First-principles data

| compound | space group | system | theory | remark | result |
|---|---|---|---|---|---|
| Si at the Σ13 (431)[-111] symmetric tilt grain boundary in bcc W | - | most stable interstitial site, one solute atom per 1.02 nm² | r2SCAN | this method missed its lab check | segregation energy from a substitutional site in bulk W (negative if bound) -0.57 eV |
| WCl₅ on H-terminated Si(110), all top-layer Si dangling bonds capped by H | - | coverage 0.80 per nm², intact | rev-vdW-DF2//r²SCAN+rVV10 | not checked against measurements | adsorption energy (negative if bound) -0.42 eV |
| freestanding nanosheet of polar Pmn2_1-phase HfO₂ with (011) faces and 5 cation layers | - | indexed on a 3.4 × 5.1 × 3.8 Å cell, with 1 HF taken up on each face per 43 Å² cell, faces named by its polarization as cut | one-shot HSE06 on r²SCAN+rVV10 orbitals and geometries | not checked against measurements; the film left that phase as it relaxed, and what it became depends on the search; rough, as the bare film leaves this phase | energy change from the bare film (per HF taken up, negative if favorable) -2.025 eV |
| CdTe (F-43m) with N on 6.25% of the Te sites (9.0×10²⁰ cm⁻³) | - | periodic array of neutral dopants, at the undoped r2SCAN+rVV10 lattice, no spin-orbit coupling | r2SCAN | not checked against measurements | shift of the valence band edge on doping (aligned at the host's cores) -0.005 eV; spectral weight kept by the valence band edge 91 %; share of the valence band edge on N 4.2 %; shift of the conduction band edge on doping (aligned at the host's cores) -0.358 eV; spectral weight kept by the conduction band edge 85 %; share of the conduction band edge on N 4.4 % |
| α-cristobalite SiO2(101) with 4.9 OCH3 per nm² | - | etch step (*O)3Si(OCH3) + HCl(g) → (*O)2SiCl(OCH3) + *OH (HCl breaking the Si-O back bond), 1.63 nm² cell | r²SCAN+rVV10 | so low a frequency is only rough | lower bound on the transition state's imaginary frequency 44 cm-1 |
| bare β-Si3N4(10-10) | - | C atom (bonded to 3 H and C; C-C 1.53 Å) of intact adsorbed ZnEt2, coverage 0.76 per nm² | r²SCAN ΔSCF on r²SCAN+rVV10 geometries | its lab check passed, but had no case like this; at best metastable, as a reacted form is lower | core-level C 1s binding energy (from the vacuum level of the adsorbate-free surface, calibrated to one measured line) 289.10 eV |
| aqueous conversion of [Ca(H2SiO4)(H2O)6] (capped octahedral, singlet, ligand bound by 1 O, protonated at O ×2) to [Ca(H3SiO4)(OH)(H2O)6] (dodecahedral, singlet, ligand bound by 1 O, protonated at O ×3) | - | balanced by liquid water; ligand, in any protonation state: silicate | ωB97M-V/SMD//B3LYP-D4 with no outer waters | not checked against measurements | standard Gibbs energy change at 25 °C 6.6 kJ/mol |
| protonolysis reaction MoH₂(O)Cl₂(g) + H₂(g) → MoH₃(O)Cl(g) + HCl(g) | - | - | transition-state theory with Eckart tunneling on CCSD(T)//ωB97X-D3(BJ) (ωB97X-V for some structures) | the same calculation in ωB97M-V missed its lab check on rates; its basis overbinds saddles with such heavy atoms, so the barrier is probably too low | log10 of the rate constant in cm³ molecule⁻¹ s⁻¹ (100 °C, high-pressure limit) -30.3; log10 of the rate constant in cm³ molecule⁻¹ s⁻¹ (200 °C, high-pressure limit) -26.4; log10 of the rate constant in cm³ molecule⁻¹ s⁻¹ (300 °C, high-pressure limit) -24.0; log10 of the rate constant in cm³ molecule⁻¹ s⁻¹ (400 °C, high-pressure limit) -22.2 |
| zincblende gallium arsenide | F4̄3m | pair made of a nitrogen dopant on an arsenic site and a zinc dopant on a gallium site (N_As–Zn_Ga), in its lowest form at each charge | HSE06 | - | relaxation volume (charge -1, Fermi level at the valence band top) -30.3 Å³; relaxation volume (charge -1, Fermi level at the conduction band bottom) -49.2 Å³; slope of the formation energy with tensile biaxial strain in the (001) plane (charge -1, Fermi level at the valence band top) 157 meV/%; slope of the formation energy with tensile strain under uniaxial stress along [110] (charge -1, Fermi level at the valence band top, minimum over orientations) 72 meV/%; slope of the formation energy with tensile strain under uniaxial stress along [110] (charge -1, Fermi level at the valence band top, maximum over orientations) 82 meV/% |
| HfZrO₄ (HZO) | Pc | pair made of an aluminum dopant on a hafnium site and an aluminum dopant on a zirconium site (Al_Hf–Al_Zr), polar orthorhombic phase, Hf and Zr in alternate (001) planes, charge -1, spin 1/2, about C1 symmetry, nucleus: O with 2 Zr at 2.00 to 2.10 Å and 1 Hf at 2.03 Å, 2.83 Å from the atom with the most spin | DD-PBE0 on HSE06 geometries | this charge is never the stable one; the sign means little, as η is near 1 | quadrupole coupling eQVzz/h of ¹⁷O -1.12 MHz |
| Ru(0001) (clean) | - | band of the rock of CH3 bonded to Ru and Si (the 3rd highest in wavenumber of 3 such; 2 modes per cell) at the reacting site before the step SiMe3* → SiMe2* + Me* (earlier: SiMe3(NMe2) dissociates at its bond to NMe2), 1.0 nm² cell | PBEsol | such values missed their lab check in r2SCAN+rVV10 | harmonic wavenumber (intensity-weighted mean) 671 cm-1 |
| Se-doped InN (P63mc, 1.39% of N sites substituted, 4.5×10²⁰ cm⁻³) | - | periodic array of neutral dopants, at the undoped r2SCAN lattice, no spin-orbit coupling | LAK on r²SCAN geometries | the same calculation in HSE06 missed its lab check | rise of the absorption edge (undoped host with as many electrons in rigid bands) 1.280 eV; optical effective mass (undoped host with as many electrons in rigid bands) 0.325 m_e; unscreened plasma energy (undoped host with as many electrons in rigid bands) 1.37 eV |
| Ga₂O₃ with an amorphous structure | - | O atom (neighbours Ga at 1.85 Å (which has 2 O), Ga at 1.90 Å (5 O), Ga at 1.95 Å (6 O); 2.85 Å from the defect) at an O vacancy holding one H (charge 0; as H on metal; the missing O was bonded to 3 Ga; nearest metals Ga at 1.9 Å, Ga at 2.2 Å, Ga at 2.3 Å, Ga at 3.0 Å and Ga at 3.5 Å) | r2SCAN | not checked against measurements; a learned potential made the glass; this form is never the stable one in HSE06 | isotropic ¹⁷O hyperfine coupling -93.0 MHz; principal ¹⁷O hyperfine value (smallest in size) -79.0 MHz; principal ¹⁷O hyperfine value (middle in size) -79.0 MHz; principal ¹⁷O hyperfine value (largest in size) -122 MHz |
| pristine NiSi(010) in the Pnma setting with b as the smallest lattice parameter | - | O atom (bonded to C and Ti) of intact adsorbed Ti(OMe)4, coverage 0.89 per nm² | PBEsol ΔSCF on r²SCAN+rVV10 geometries | its lab check passed, but had no case like this; the thin slab distorts; the surface is metastable, as it has a lower form; partly dissociated, with a bond stretched by over 18% | core-level O 1s binding energy (from the Fermi level, calibrated to one measured line) 531.98 eV |
| Cl_O in amorphous In-Ga-Zn-O (In:Ga:Zn = 4:1:1) | - | at an O site originally bonded to Ga at 2.00 Å, Zn at 2.07 Å, In at 2.27 Å, In at 2.30 Å, Fermi level at the conduction band minimum, against ½Cl2 and ½O2 | HISS | a learned potential made the glass; not checked against measurements; one site in one model | formation energy (charge +1) 1.24 eV |
| Ti replacing W at the (112)[11̄0] STGB in C11b WSi₂ | - | substituting on the most compressed W site, one solute atom per 0.82 nm² | r2SCAN | not checked against measurements | segregation energy from a substitutional site in bulk WSi2 (negative if bound) -0.03 eV |